Sn$_2$PbSiO$_8$ (C2) by DFT-PBE -> mean electron effective mass 0.30 m_e
Ta$_3$VN$_4$O$_4$ (Cm), lattice parameters set to Ta$_3$NbN$_4$O$_4$ values by DFT-r2SCAN -> mean electron effective mass 1.13 m_e
SnSiS4 (C2) by DFT-r2SCAN -> mean electron effective mass 0.75 m_e
I$_2$O$_5$ (P2$_1$/c), (010) biaxial strain, ε = -1.5% by DFT-PBEsol -> mean electron effective mass 0.77 m_e
MgSnO$_3$ (Pnma) by DFT-PBE -> mean electron effective mass 0.28 m_e
SnPSe$_3$ (C2/m) by rev-vdW-DF2 (remark: doubtful: the gap is so narrow that the bands may be inverted) -> mean electron effective mass 0.19 m_e
GaAl3N4 (P-43m) by rVV10 -> mean electron effective mass 0.29 m_e
HfZr$_2$O$_6$ (P$\bar{3}$m1) by DFT-PBE -> mean electron effective mass 0.91 m_e
In$_2$Al$_3$N$_5$ (R3m) by DFT (LDA) -> mean electron effective mass 0.18 m_e
LaLuAl$_2$O$_6$ (P$\bar{3}$m1), external pressure of 6 GPa by DFT-r2SCAN -> mean electron effective mass 0.41 m_e
CsTlCl$_3$ (Fm$\bar{3}$m) by DFT-PBEsol -> mean electron effective mass 0.26 m_e
InGaZnO$_4$ (R3m), (0001) biaxial strain, ε = -1.5% by DFT-r2SCAN -> mean electron effective mass 0.21 m_e; vs expt.: unstrained InGaZnO4 (amorphous): electron mass = 0.34 m_e
SrSeS (Cc) by PBE+D3(BJ) -> mean electron effective mass 0.22 m_e
Mo$_4$S$_4$SeTe$_3$ (Cm), (100) biaxial strain, ε = -1.6% by GLLB-SC -> mean electron effective mass 0.65 m_e
Ge$_2$SeTe, 2D sheet, isotropic in-plane strain of +0.5% by DFT (LDA) (remark: doubtful) -> mean electron effective mass 0.16 m_e
In$_4$Te$_5$O (Cm) by mBJ -> mean electron effective mass 0.23 m_e
In2Ga2SSe3 (P3m1), -3% biaxial strain in the (0001) plane by vdW-DF -> mean electron effective mass 0.14 m_e
BaAl2ZrO6 (P4/mmm) by DFT-PBE -> mean electron effective mass 0.61 m_e
Mg$_3$HgS$_2$Se$_2$ (Cm), lattice parameters set to Cd$_3$HgS$_2$Se$_2$ values by DFT-r2SCAN -> mean electron effective mass 0.18 m_e
Hf3N4 (I-43d) by r²SCAN+rVV10 -> mean electron effective mass 0.56 m_e
Ba2LaNbS6 (C2/m), +1.6% biaxial strain in the (001) plane by WC -> mean electron effective mass 0.44 m_e
WMo$_3$Te$_8$ (P$\bar{6}$m2), +3% uniaxial strain parallel to [0001] by rSCAN -> mean electron effective mass 0.52 m_e
rutile MgF2 (P42/mnm), +0.8% uniaxial strain along [110] by vdW-DF-C09 -> mean electron effective mass 0.52 m_e
AlScN$_2$ (P3m1) by r²SCAN+rVV10 -> mean electron effective mass 0.41 m_e